Relaxed structures from a DFT study of these cases:
- MoCl5 adsorbed on a full inhibitor layer of CF3C2H4SH (bound by CF3C2H4SH → C3H4SF3* + ½ H2; 6.1 per nm²) on bare W(110)
- the reaction MoCl5 → MoCl4* + Cl* at a full inhibitor layer of CF3C2H4SH (bound by CF3C2H4SH → C3H4SF3* + ½ H2; 6.1 per nm²) on bare W(110)
- the reaction [C3H4F3S]* + MoCl5 → Cl* + [C3H4F3S]MoCl4 at a full inhibitor layer of CF3C2H4SH (bound by CF3C2H4SH → C3H4SF3* + ½ H2; 6.1 per nm²) on bare W(110)
- MoCl5 adsorbed on a full inhibitor layer of CF3C2H4SH (bound by CF3C2H4SH → C3H4SF3* + ½ H2; 6.1 per nm²), less one molecule per cell, on bare W(110)
- the reaction [C3H4F3S]* + MoCl5 → Cl* + [C3H4F3S]MoCl4* at a full inhibitor layer of CF3C2H4SH (bound by CF3C2H4SH → C3H4SF3* + ½ H2; 6.1 per nm²), less one molecule per cell, on bare W(110)
- the reaction MoCl5 → MoCl5* (between the inhibitors) at a full inhibitor layer of CF3C2H4SH (bound by CF3C2H4SH → C3H4SF3* + ½ H2; 6.1 per nm²), less one molecule per cell, on bare W(110)

They can include metastable forms and reference structures, such as a clean host or a free molecule. Learned potentials proposed many of the starting structures, and made any amorphous part.

A slab (C27Cl5F27H36MoS9W84, net moment 1.2 μB), relaxed in r2SCAN+rVV10 with the first 42 atoms held:
189
Lattice="12.9382 0 0 -5.9863 11.47 0 0 0 32.5" pbc="T T F"
W 3.862 0.273 6
W 11.586 0.819 6
W 6.373 1.365 6
W 1.159 1.912 6
W 8.883 2.458 6
W 3.669 3.004 6
W -1.545 3.55 6
W 6.179 4.096 6
W 0.965 4.643 6
W 8.69 5.189 6
W 3.476 5.735 6
W -1.738 6.281 6
W 5.986 6.827 6
W 0.772 7.374 6
W 8.497 7.92 6
W 3.283 8.466 6
W -1.931 9.012 6
W 5.793 9.558 6
W 0.579 10.104 6
W -4.635 10.651 6
W 3.09 11.197 6
W 0 0 8.235
W 7.724 0.546 8.235
W 2.51 1.092 8.235
W 10.235 1.639 8.235
W 5.021 2.185 8.235
W -0.193 2.731 8.235
W 7.531 3.277 8.235
W 2.317 3.823 8.235
W 10.042 4.37 8.235
W 4.828 4.916 8.235
W -0.386 5.462 8.235
W 7.338 6.008 8.235
W 2.124 6.554 8.235
W -3.09 7.101 8.235
W 4.635 7.647 8.235
W -0.579 8.193 8.235
W 7.145 8.739 8.235
W 1.931 9.285 8.235
W -3.283 9.832 8.235
W 4.441 10.378 8.235
W -0.772 10.924 8.235
W 3.849 0.269 10.474
W 11.572 0.825 10.466
W 6.369 1.357 10.47
W 1.156 1.913 10.474
W 8.877 2.463 10.473
W 3.663 3.003 10.473
W -1.549 3.557 10.478
W 6.172 4.095 10.462
W 0.95 4.643 10.454
W 8.685 5.182 10.475
W 3.473 5.73 10.471
W -1.742 6.285 10.465
W 5.986 6.828 10.474
W 0.784 7.371 10.455
W 8.506 7.93 10.476
W 3.274 8.471 10.461
W -1.932 9.02 10.478
W 5.794 9.553 10.468
W 0.576 10.115 10.469
W -4.644 10.668 10.46
W 3.097 11.201 10.468
W 5.029 2.172 12.64
W 4.839 4.909 12.634
W -0.553 8.167 12.612
W 7.167 8.735 12.633
W 7.721 0.532 12.675
W 2.542 1.083 12.661
W 10.265 1.614 12.668
W -0.185 2.726 12.652
W 7.546 3.255 12.673
W 2.331 3.825 12.655
W 10.036 4.38 12.695
W -0.37 5.451 12.673
W 7.321 5.988 12.652
W 2.139 6.545 12.653
W -3.117 7.026 12.654
W 4.659 7.637 12.666
W 1.98 9.277 12.666
W -3.263 9.803 12.709
W 4.459 10.374 12.659
W -0.723 10.939 12.691
W -5.947 11.454 12.65
S -2.184 8.391 14.393
S 3.909 3.536 14.491
S 6.24 7.428 14.51
S 0.238 4.16 14.646
S 2.569 7.964 14.634
S -4.428 11.35 14.561
S 10.855 0.299 14.656
S 8.881 3.435 14.69
S 0.596 11.132 14.713
H 4.63 5.451 15.839
H 5.04 1.094 15.921
H 2.028 1.845 15.938
H 7.34 4.873 15.892
H 8.986 5.541 15.93
H 0.886 6.779 15.948
H 6.868 9.357 15.88
H 6.691 1.753 15.977
H -1.423 2.964 15.991
C 3.946 4.622 16.029
C 8.394 4.631 16.043
H 0.711 8.56 16.029
H 3.235 10.572 16.027
C 9.726 0.063 16.133
C 6.092 0.845 16.076
C 1.452 0.936 16.119
H 8.996 0.873 16.085
C -0.903 3.915 16.114
H -1.626 4.731 16.069
H 2.92 4.997 16.064
C 1.414 7.725 16.083
C 6.229 8.491 16.063
C -2.547 8.838 16.14
H 5.187 8.814 16.118
H 0.388 1.175 16.177
H -3.631 8.952 16.157
H -2.088 9.821 16.251
H -2.55 6.898 17.118
H -0.979 7.703 17.119
C -2.053 7.866 17.186
H 3.014 0.008 17.297
C 1.933 0.14 17.313
H 3.776 2.862 17.274
H 5.378 3.594 17.287
C 4.312 3.812 17.254
C 8.652 3.894 17.343
C -0.026 3.983 17.349
H 0.572 4.893 17.34
H 6.138 6.705 17.275
H 2.978 6.935 17.35
H 7.717 7.478 17.272
C 6.645 7.67 17.265
C 2.283 7.772 17.325
H 2.881 8.684 17.338
H -4.515 10.623 17.337
C 6.342 0.094 17.371
C 10.611 0.153 17.362
H 11.172 1.088 17.364
H 8.097 2.957 17.369
H 0.668 3.147 17.39
H 9.704 3.637 17.443
H -0.187 10.619 17.377
H 5.352 10.813 17.386
H 1.408 11.315 17.479
C 3.946 4.521 18.539
C 1.594 0.774 18.643
C 5.932 0.817 18.628
C 8.261 4.649 18.585
F 2.611 4.71 18.624
F 6.923 4.845 18.639
F 4.497 5.757 18.608
F 8.819 5.88 18.631
C 1.518 7.756 18.625
C 6.29 8.34 18.574
C -2.344 8.432 18.56
C 9.864 0.118 18.673
F 4.591 1.011 18.67
F 6.487 2.047 18.718
C -0.785 4.001 18.652
F -1.597 5.079 18.722
F 0.666 6.707 18.692
F 4.954 8.509 18.681
F -3.674 8.587 18.745
F 6.829 9.583 18.662
F -1.807 9.665 18.703
F 0.261 0.922 18.786
F 9.057 1.195 18.804
F 2.126 2.013 18.761
F 11.351 2.916 18.788
F 0.758 8.865 18.758
F 3.075 10.501 18.772
F -1.88 7.662 19.531
F 4.332 3.844 19.613
F 6.7 7.645 19.628
F 2.037 0.043 19.659
F 6.272 0.14 19.719
F 10.689 0.101 19.715
F 0.028 4.03 19.701
F 8.615 3.999 19.69
F 2.331 7.688 19.674
Cl 9.803 5.923 21.932
Cl -2.162 9.711 22.056
Cl -0.218 7.175 22.239
Mo -2.332 7.7 23.051
Cl 8.428 8.232 23.631
Cl -1.698 7.461 25.163

A slab (C27Cl5F27H36MoS9W84, net moment 1.1 μB), relaxed in r2SCAN+rVV10 with the first 42 atoms held:
189
Lattice="12.9382 0 0 -5.9863 11.47 0 0 0 32.5" pbc="T T F"
W 3.862 0.273 6
W 11.586 0.819 6
W 6.373 1.365 6
W 1.159 1.912 6
W 8.883 2.458 6
W 3.669 3.004 6
W -1.545 3.55 6
W 6.179 4.096 6
W 0.965 4.643 6
W 8.69 5.189 6
W 3.476 5.735 6
W -1.738 6.281 6
W 5.986 6.827 6
W 0.772 7.374 6
W 8.497 7.92 6
W 3.283 8.466 6
W -1.931 9.012 6
W 5.793 9.558 6
W 0.579 10.104 6
W -4.635 10.651 6
W 3.09 11.197 6
W 0 0 8.235
W 7.724 0.546 8.235
W 2.51 1.092 8.235
W 10.235 1.639 8.235
W 5.021 2.185 8.235
W -0.193 2.731 8.235
W 7.531 3.277 8.235
W 2.317 3.823 8.235
W 10.042 4.37 8.235
W 4.828 4.916 8.235
W -0.386 5.462 8.235
W 7.338 6.008 8.235
W 2.124 6.554 8.235
W -3.09 7.101 8.235
W 4.635 7.647 8.235
W -0.579 8.193 8.235
W 7.145 8.739 8.235
W 1.931 9.285 8.235
W -3.283 9.832 8.235
W 4.441 10.378 8.235
W -0.772 10.924 8.235
W 3.849 0.268 10.473
W 11.571 0.824 10.466
W 6.368 1.358 10.471
W 1.155 1.912 10.474
W 8.877 2.462 10.473
W 3.663 3.002 10.474
W -1.549 3.557 10.476
W 6.173 4.094 10.462
W 0.95 4.642 10.455
W 8.686 5.182 10.474
W 3.472 5.728 10.471
W -1.742 6.285 10.465
W 5.986 6.827 10.474
W 0.783 7.371 10.455
W 8.507 7.93 10.477
W 3.273 8.471 10.46
W -1.931 9.02 10.479
W 5.793 9.552 10.468
W 0.576 10.114 10.468
W -4.644 10.668 10.46
W 3.096 11.201 10.467
W 5.027 2.171 12.639
W -0.185 2.724 12.65
W 4.84 4.91 12.633
W -0.554 8.168 12.614
W 7.165 8.734 12.629
W 7.72 0.532 12.674
W 2.543 1.081 12.659
W 10.267 1.614 12.666
W 7.548 3.254 12.672
W 2.331 3.824 12.659
W 10.037 4.379 12.693
W -0.37 5.452 12.672
W 7.323 5.989 12.651
W 2.138 6.545 12.651
W -3.116 7.026 12.656
W 4.656 7.636 12.666
W 1.978 9.275 12.665
W -3.26 9.801 12.713
W 4.458 10.372 12.658
W -0.723 10.937 12.69
W -5.947 11.451 12.652
S -2.183 8.388 14.404
S 3.913 3.55 14.493
S 6.238 7.424 14.506
S 0.242 4.159 14.643
S 2.576 7.961 14.63
S -4.424 11.348 14.561
S 10.857 0.299 14.654
S 8.885 3.437 14.689
S 0.596 11.13 14.713
H 4.614 5.47 15.842
H 5.033 1.087 15.914
H 2.031 1.841 15.937
H 7.342 4.874 15.889
H 8.986 5.548 15.92
H 6.877 9.356 15.869
H 6.678 1.76 15.961
H -1.41 2.957 15.995
C 3.939 4.634 16.033
C 8.398 4.636 16.038
H 0.915 6.761 15.96
H 0.711 8.54 16.019
H 3.235 10.58 16.025
C 9.73 0.068 16.132
C 6.087 0.848 16.068
C 1.459 0.931 16.121
H 9.005 0.883 16.083
C -0.895 3.911 16.115
H -1.622 4.724 16.068
H 2.909 4.997 16.069
C 1.426 7.717 16.085
C 6.235 8.492 16.054
H 5.194 8.82 16.109
H 0.394 1.167 16.179
C -2.53 8.839 16.158
H -3.613 8.963 16.183
H -2.062 9.819 16.262
H -2.53 6.898 17.136
H -0.964 7.71 17.149
C -2.038 7.868 17.207
H 3.026 0.012 17.3
C 1.944 0.139 17.317
H 3.787 2.871 17.276
H 5.383 3.615 17.283
C 4.315 3.825 17.255
C 8.662 3.901 17.338
C -0.016 3.984 17.349
H 0.575 4.899 17.342
H 6.137 6.707 17.264
H 7.718 7.475 17.265
C 6.647 7.67 17.256
C 2.293 7.791 17.327
H 2.873 8.713 17.334
H -4.501 10.62 17.343
C 6.346 0.106 17.367
C 10.617 0.154 17.361
H 11.181 1.086 17.362
H 8.113 2.96 17.364
H 0.685 3.154 17.385
H 9.715 3.65 17.435
H 3.004 6.967 17.36
H -0.184 10.632 17.386
H 5.354 10.81 17.385
H 1.414 11.327 17.466
C 3.952 4.528 18.544
C 1.603 0.775 18.645
C 5.95 0.841 18.621
F 2.617 4.715 18.634
C 8.271 4.652 18.581
F 6.934 4.855 18.633
F 4.501 5.765 18.616
F 8.836 5.88 18.63
C 1.525 7.771 18.625
C 6.291 8.34 18.564
C -2.343 8.429 18.582
C 9.871 0.124 18.673
F 4.609 1.023 18.681
F 6.497 2.076 18.689
C -0.771 3.99 18.654
F -1.574 5.072 18.744
F 0.688 6.71 18.698
F 4.955 8.52 18.665
F 0.747 8.871 18.746
F 6.839 9.578 18.658
F -1.82 9.662 18.744
F 0.27 0.924 18.784
F 9.067 1.204 18.804
F 2.136 2.013 18.762
F 11.357 2.909 18.779
F -3.67 8.557 18.77
F 3.079 10.51 18.777
F -1.864 7.649 19.55
F 4.342 3.847 19.615
F 6.69 7.639 19.616
F 2.041 0.044 19.664
F 10.698 0.107 19.714
F 6.314 0.178 19.713
F 0.047 3.998 19.7
F 8.621 3.997 19.684
F 2.333 7.726 19.679
Cl -0.583 9.482 21.922
Cl 9.802 6.006 21.954
Cl -0.053 6.421 22.141
Cl -3.666 9.073 22.158
Mo -1.855 7.747 22.672
Cl -1.837 7.755 24.862

A slab (C24Cl5F24H32MoS8W84, net moment 1.3 μB), relaxed in r2SCAN+rVV10 with the first 42 atoms held:
178
Lattice="12.9382 0 0 -5.9863 11.47 0 0 0 30" pbc="T T F"
W 3.862 0.273 6
W 11.586 0.819 6
W 6.373 1.365 6
W 1.159 1.912 6
W 8.883 2.458 6
W 3.669 3.004 6
W -1.545 3.55 6
W 6.179 4.096 6
W 0.965 4.643 6
W 8.69 5.189 6
W 3.476 5.735 6
W -1.738 6.281 6
W 5.986 6.827 6
W 0.772 7.374 6
W 8.497 7.92 6
W 3.283 8.466 6
W -1.931 9.012 6
W 5.793 9.558 6
W 0.579 10.104 6
W -4.635 10.651 6
W 3.09 11.197 6
W 0 0 8.235
W 7.724 0.546 8.235
W 2.51 1.092 8.235
W 10.235 1.639 8.235
W 5.021 2.185 8.235
W -0.193 2.731 8.235
W 7.531 3.277 8.235
W 2.317 3.823 8.235
W 10.042 4.37 8.235
W 4.828 4.916 8.235
W -0.386 5.462 8.235
W 7.338 6.008 8.235
W 2.124 6.554 8.235
W -3.09 7.101 8.235
W 4.635 7.647 8.235
W -0.579 8.193 8.235
W 7.145 8.739 8.235
W 1.931 9.285 8.235
W -3.283 9.832 8.235
W 4.441 10.378 8.235
W -0.772 10.924 8.235
W 0.788 7.359 10.449
W -4.655 10.663 10.432
W 3.839 0.267 10.471
W 11.58 0.818 10.466
W 6.367 1.342 10.471
W 1.168 1.925 10.485
W 8.873 2.459 10.471
W 3.682 3.005 10.463
W -1.559 3.545 10.489
W 6.176 4.095 10.457
W 0.964 4.636 10.475
W 8.698 5.192 10.477
W 3.48 5.734 10.49
W -1.736 6.292 10.467
W 5.996 6.831 10.463
W 8.512 7.923 10.475
W 3.27 8.47 10.47
W -1.928 9.026 10.471
W 5.783 9.539 10.477
W 0.566 10.114 10.483
W 3.1 11.211 10.477
W 0.021 0.006 12.642
W 2.506 1.06 12.61
W 5.009 2.159 12.647
W -0.177 2.69 12.64
W 7.514 3.272 12.639
W 10.054 4.407 12.636
W 4.844 4.919 12.607
W 7.345 6 12.648
W 2.138 6.561 12.625
W -0.553 8.147 12.611
W 7.182 8.765 12.615
W -3.307 9.841 12.649
W 4.428 10.379 12.628
W 7.703 0.526 12.669
W -0.372 5.466 12.674
W -3.085 7.074 12.677
W 1.956 9.292 12.665
W 10.239 1.644 12.763
W 2.336 3.845 12.77
W 4.649 7.635 12.764
W -0.769 10.943 12.77
S -2.096 8.714 14.377
S 11.183 0.223 14.533
S 9.059 3.075 14.519
S 4.2 3.48 14.533
S 0.594 4.03 14.497
S 6.378 7.438 14.474
S 2.865 7.962 14.563
S 0.685 11.13 14.725
H 2.263 2.082 15.636
H 6.184 4.338 15.609
H 0.773 1.147 15.706
H -2.376 4.617 15.669
H 4.876 5.539 15.66
H 1.08 6.751 15.654
C 5.124 4.49 15.824
H 8.853 5.08 15.83
H 6.652 9.399 15.819
H 6.781 1.782 15.935
C 9.559 4.249 15.897
H 2.635 5.918 15.859
C 2.13 6.884 15.922
H 9.369 0.42 16.048
H 3.919 10.196 15.985
C 6.262 0.838 16.113
H 5.183 0.999 16.078
C 6.413 8.369 16.086
C 4.251 11.23 16.089
C 1.331 1.95 16.195
C 0.542 3.242 16.206
C -2.113 9.149 16.184
H -1.349 9.924 16.263
H -0.513 3.103 16.442
H -3.087 9.605 16.358
H 5.393 8.308 16.469
H 8.418 7.832 16.627
H -0.95 7.418 16.771
H 0.959 3.986 16.887
C 7.411 7.764 17.04
H -2.663 7.267 17.116
C -1.832 7.971 17.092
H 10.12 2.625 17.207
C 9.492 3.517 17.219
C 4.705 4.014 17.196
H 7.195 6.716 17.238
H 11.501 1.007 17.324
H 3.631 4.115 17.33
C 2.306 7.55 17.273
H 1.771 8.501 17.313
H 5.973 10.792 17.328
C 5.115 11.462 17.308
H 7.778 0.018 17.426
C 6.698 0.141 17.39
F 2.517 0.374 17.448
H 4.956 2.968 17.358
H 0.276 10.615 17.448
H 8.477 3.203 17.461
H 3.355 7.746 17.5
C 1.733 1.467 17.567
F -1.657 4.746 18.131
F 2.438 2.389 18.245
F 6.716 4.733 18.214
F 5.07 6.133 18.183
F 0.485 6.323 18.159
F 7.838 9.767 18.208
F 0.685 1.134 18.331
C 9.993 4.382 18.347
C 5.361 4.809 18.291
F 9.286 5.529 18.444
C 1.77 6.685 18.393
C 7.402 8.494 18.365
F 2.451 5.524 18.503
C -1.589 8.44 18.518
F 3.68 10.105 18.619
C 4.373 11.27 18.61
C 6.287 0.846 18.654
F 4.95 1.014 18.706
F 6.837 2.083 18.741
F -0.33 8.939 18.65
F 9.45 0.786 18.802
F 6.162 8.574 18.883
F -2.421 9.435 18.863
F 8.186 7.902 19.264
F -1.722 7.459 19.405
F 9.932 3.763 19.521
F 4.999 4.408 19.498
F 1.823 7.303 19.564
F 6.656 0.167 19.739
F 5.192 11.272 19.652
Cl 0.26 3.779 20.39
Cl 3.584 1.939 21.407
Cl 0.585 0.866 21.688
Mo 1.641 2.919 21.963
Cl 2.738 4.968 22.02
Cl 1.033 3.065 24.092

A slab (C24Cl5F24H32MoS8W84, net moment 1.3 μB), relaxed in r2SCAN+rVV10 with the first 42 atoms held:
178
Lattice="12.9382 0 0 -5.9863 11.47 0 0 0 30" pbc="T T F"
W 3.862 0.273 6
W 11.586 0.819 6
W 6.373 1.365 6
W 1.159 1.912 6
W 8.883 2.458 6
W 3.669 3.004 6
W -1.545 3.55 6
W 6.179 4.096 6
W 0.965 4.643 6
W 8.69 5.189 6
W 3.476 5.735 6
W -1.738 6.281 6
W 5.986 6.827 6
W 0.772 7.374 6
W 8.497 7.92 6
W 3.283 8.466 6
W -1.931 9.012 6
W 5.793 9.558 6
W 0.579 10.104 6
W -4.635 10.651 6
W 3.09 11.197 6
W 0 0 8.235
W 7.724 0.546 8.235
W 2.51 1.092 8.235
W 10.235 1.639 8.235
W 5.021 2.185 8.235
W -0.193 2.731 8.235
W 7.531 3.277 8.235
W 2.317 3.823 8.235
W 10.042 4.37 8.235
W 4.828 4.916 8.235
W -0.386 5.462 8.235
W 7.338 6.008 8.235
W 2.124 6.554 8.235
W -3.09 7.101 8.235
W 4.635 7.647 8.235
W -0.579 8.193 8.235
W 7.145 8.739 8.235
W 1.931 9.285 8.235
W -3.283 9.832 8.235
W 4.441 10.378 8.235
W -0.772 10.924 8.235
W 0.786 7.358 10.449
W -4.655 10.664 10.432
W 3.84 0.267 10.472
W 11.58 0.817 10.466
W 6.368 1.342 10.469
W 1.168 1.925 10.484
W 8.873 2.459 10.47
W 3.682 3.005 10.462
W -1.559 3.544 10.489
W 6.175 4.096 10.457
W 0.963 4.635 10.475
W 8.699 5.192 10.477
W 3.479 5.733 10.491
W -1.736 6.293 10.466
W 5.997 6.831 10.462
W 8.511 7.924 10.474
W 3.269 8.47 10.468
W -1.928 9.025 10.47
W 5.782 9.54 10.477
W 0.565 10.114 10.481
W 3.1 11.211 10.477
W 0.021 0.007 12.642
W 2.506 1.06 12.61
W 5.011 2.157 12.645
W -0.177 2.692 12.641
W 7.514 3.271 12.637
W 10.053 4.408 12.637
W 4.844 4.919 12.608
W 7.346 6.001 12.648
W 2.136 6.563 12.626
W -0.556 8.149 12.609
W 7.183 8.768 12.614
W -3.308 9.841 12.649
W 4.427 10.379 12.627
W 7.702 0.526 12.67
W -0.374 5.465 12.672
W -3.087 7.075 12.676
W 1.955 9.291 12.661
W 10.238 1.645 12.767
W 2.336 3.843 12.769
W 4.643 7.636 12.76
W -0.768 10.942 12.772
S -2.091 8.726 14.379
S 11.183 0.219 14.534
S 9.056 3.073 14.518
S 4.195 3.468 14.529
S 0.594 4.039 14.495
S 6.371 7.436 14.464
S 2.869 7.975 14.559
S 0.684 11.139 14.73
H 2.253 2.094 15.642
H 6.184 4.332 15.587
H 4.878 5.535 15.639
H 1.087 6.756 15.646
H 0.772 1.146 15.719
H -2.372 4.612 15.665
C 5.126 4.486 15.808
H 8.86 5.082 15.826
H 2.645 5.927 15.849
H 6.594 9.393 15.816
H 6.766 1.8 15.931
C 9.562 4.248 15.893
C 2.137 6.891 15.914
H 3.928 10.201 15.999
H 9.374 0.424 16.056
C 6.259 0.851 16.117
H 5.179 1 16.088
C 6.396 8.354 16.08
C 4.258 11.236 16.096
C 1.321 1.959 16.201
C 0.522 3.245 16.199
C -2.091 9.169 16.185
H -1.306 9.924 16.256
H -0.536 3.097 16.417
H -3.053 9.65 16.362
H 5.386 8.254 16.481
H 8.426 7.873 16.568
H -0.968 7.413 16.774
H 0.921 3.992 16.888
C 7.434 7.778 17.01
H -2.682 7.307 17.133
C -1.834 7.99 17.098
H 10.117 2.622 17.205
C 9.493 3.517 17.217
C 4.716 4.021 17.186
H 7.251 6.726 17.216
C 11.112 0.002 17.312
H 11.503 1.02 17.334
H 3.644 4.122 17.329
C 2.307 7.553 17.268
H 1.771 8.503 17.311
H 5.989 10.809 17.327
H 7.794 0.061 17.427
C 6.712 0.164 17.394
H 4.971 2.977 17.356
F 2.516 0.409 17.477
H 8.476 3.21 17.461
H 3.355 7.749 17.5
H 0.308 10.631 17.454
C 1.725 1.497 17.58
F -1.648 4.735 18.129
F 5.084 6.152 18.146
F 0.486 6.316 18.14
F 2.423 2.434 18.246
F 6.735 4.755 18.179
F -5.069 9.787 18.162
F 0.678 1.168 18.348
C 9.999 4.382 18.344
C 5.38 4.829 18.267
C 7.442 8.513 18.332
F 9.301 5.534 18.438
C 1.769 6.68 18.381
F 2.454 5.519 18.484
C -1.568 8.46 18.519
F -0.302 8.942 18.635
F 3.697 10.1 18.616
C 4.389 11.266 18.616
C 6.292 0.862 18.659
F 4.954 1.021 18.708
F 9.466 0.78 18.821
F 6.833 2.103 18.75
F 6.213 8.588 18.872
F -2.383 9.466 18.872
F 8.247 7.929 19.218
F -1.703 7.481 19.409
F 9.932 3.765 19.519
F 5.03 4.442 19.482
F 1.817 7.288 19.557
F 6.664 0.183 19.743
F 5.212 11.258 19.655
Cl 0.265 3.806 20.417
Cl 3.602 1.97 21.406
Cl 0.611 0.906 21.723
Mo 1.667 2.961 21.977
Cl 2.777 5.002 21.984
Cl 1.109 3.119 24.117

A slab (C24Cl5F24H32MoS8W84, net moment 0.9 μB), relaxed in r2SCAN+rVV10 with the first 42 atoms held:
178
Lattice="12.9382 0 0 -5.9863 11.47 0 0 0 30" pbc="T T F"
W 3.862 0.273 6
W 11.586 0.819 6
W 6.373 1.365 6
W 1.159 1.912 6
W 8.883 2.458 6
W 3.669 3.004 6
W -1.545 3.55 6
W 6.179 4.096 6
W 0.965 4.643 6
W 8.69 5.189 6
W 3.476 5.735 6
W -1.738 6.281 6
W 5.986 6.827 6
W 0.772 7.374 6
W 8.497 7.92 6
W 3.283 8.466 6
W -1.931 9.012 6
W 5.793 9.558 6
W 0.579 10.104 6
W -4.635 10.651 6
W 3.09 11.197 6
W 0 0 8.235
W 7.724 0.546 8.235
W 2.51 1.092 8.235
W 10.235 1.639 8.235
W 5.021 2.185 8.235
W -0.193 2.731 8.235
W 7.531 3.277 8.235
W 2.317 3.823 8.235
W 10.042 4.37 8.235
W 4.828 4.916 8.235
W -0.386 5.462 8.235
W 7.338 6.008 8.235
W 2.124 6.554 8.235
W -3.09 7.101 8.235
W 4.635 7.647 8.235
W -0.579 8.193 8.235
W 7.145 8.739 8.235
W 1.931 9.285 8.235
W -3.283 9.832 8.235
W 4.441 10.378 8.235
W -0.772 10.924 8.235
W 8.875 2.463 10.444
W -1.547 3.543 10.446
W -4.644 10.668 10.448
W 3.896 0.263 10.463
W 11.587 0.816 10.496
W 6.369 1.366 10.517
W 1.146 1.895 10.476
W 3.678 2.997 10.471
W 6.177 4.09 10.452
W 0.966 4.631 10.468
W 8.682 5.173 10.475
W 3.449 5.767 10.453
W -1.741 6.296 10.468
W 6 6.821 10.452
W 0.772 7.373 10.495
W 8.509 7.916 10.453
W 3.268 8.458 10.457
W -1.915 9.036 10.476
W 5.796 9.559 10.498
W 0.559 10.109 10.503
W 3.097 11.196 10.463
W 4.816 4.898 12.534
W 2.554 1.083 12.589
W 10.235 1.627 12.605
W 2.305 3.815 12.649
W 10.063 4.389 12.64
W -0.444 5.421 12.613
W 7.361 6.034 12.645
W -3.111 7.06 12.6
W 7.184 8.783 12.618
W 1.948 9.302 12.609
W -3.3 9.799 12.579
W 4.416 10.314 12.638
W 7.743 0.551 12.671
W 5.02 2.206 12.716
W -0.188 2.776 12.738
W 2.127 6.581 12.733
W 7.589 3.268 12.774
W 4.695 7.589 12.769
W -0.557 8.15 12.776
W 0.086 0.009 12.925
W -0.688 10.844 12.87
S 10.996 0.305 14.424
S 5.837 3.915 14.414
S 6.46 7.475 14.48
S 3.126 8.294 14.481
S -1.937 9.326 14.522
S 9.188 3.371 14.65
S 0.272 6.559 14.554
Cl 3.914 1.16 14.752
S 1.013 11.156 14.822
Mo 1.539 1.865 14.883
Cl 2.514 4.079 15.053
Cl -0.535 2.967 15.152
Cl -5.087 11.008 15.272
H 7.957 5.087 15.836
H -1.242 5.18 15.848
H 4.58 5.302 15.811
H 9.672 5.466 15.776
H 7.441 1.763 16.017
C 8.951 4.671 15.963
H 5.815 9.177 16.025
C 5.433 4.686 16.082
H 1.682 7.531 16.149
C 10.465 0.32 16.224
C 6.782 0.922 16.237
H 9.593 0.974 16.18
H 5.755 1.273 16.233
C -0.533 5.93 16.179
C 2.748 7.723 16.227
C 6.141 8.148 16.186
H 6.273 5.331 16.324
C -1.921 9.953 16.305
H 3.267 6.779 16.393
H -2.804 10.589 16.361
H -1.027 10.564 16.382
H 4.162 10.767 16.398
H -1.068 6.797 16.542
H 5.325 7.546 16.578
H 8.177 8.635 16.697
H 4.437 2.939 16.92
H 0.878 4.436 16.877
H 2.577 9.713 16.963
H 11.748 1.821 17.146
C 7.346 8.047 17.088
H 12.387 0.2 17.239
C 5.123 3.736 17.209
C 0.453 5.385 17.193
H 7.666 7.013 17.193
H -2.747 8.134 17.161
C 11.47 0.779 17.266
Cl 1.922 1.81 17.296
C 9.169 3.974 17.287
C 2.995 8.764 17.292
C -1.952 8.859 17.345
H 8.506 3.117 17.397
H 10.19 3.604 17.354
H 1.278 6.066 17.366
H -1.005 8.331 17.388
H 4.044 8.902 17.542
C 7.111 0.241 17.561
H 6.032 3.309 17.615
H 0.669 10.721 17.614
H 8.183 0.119 17.703
F 3.177 4.823 17.962
C 4.433 4.487 18.326
F 9.593 6.037 18.353
F 0.946 8.284 18.363
F -1.031 4.107 18.528
C 8.928 4.864 18.474
C 7.034 8.565 18.481
F 7.025 9.912 18.503
C -0.137 5.129 18.559
F 7.611 5.185 18.574
F 5.057 5.651 18.615
C 2.285 8.412 18.582
C 10.917 0.66 18.663
F 5.29 1.206 18.73
C -2.16 9.409 18.743
C 6.612 0.971 18.789
F -3.219 10.231 18.807
F 9.855 1.483 18.853
F 7.212 2.183 18.943
F 5.818 8.164 18.909
F 4.484 10.883 18.934
F -0.779 6.199 19.057
F 2.706 7.25 19.095
F -1.084 10.11 19.15
F 4.357 3.776 19.445
F 0.812 4.785 19.431
F 7.928 8.147 19.375
F 2.434 9.354 19.509
F 11.833 0.974 19.574
F 9.285 4.306 19.623
F -2.338 8.423 19.626
F 6.868 0.28 19.899
